DFT results

At the r²SCAN level, the point defect Zn_Cd in cadmium telluride (charge 0) (remark: such values missed their lab check, which had only other elements) shows a Te 3d core-electron binding energy shift ΔCEBE referenced to defect-free bulk (initial-state model, mean of 4 atoms at a distance of 2.7 Å from the defect centre) of 0.05 eV, a Cd 3d core-electron binding energy shift ΔCEBE referenced to defect-free bulk (initial-state model, mean of 11 atoms at a distance of 4.6 Å from the defect centre) of 0.00 eV and a Te 3d core-electron binding energy shift ΔCEBE referenced to defect-free bulk (initial-state model, mean of 4 atoms at a distance of 5.4 Å from the defect centre) of -0.01 eV.